DFT results

an extra Al atom in amorphous La2Si2O7, Fermi level at mid-gap
functional: HSE06 on r2SCAN geometries
remark: not checked against measurements; a learned potential made the glass
most stable charge state: 3 e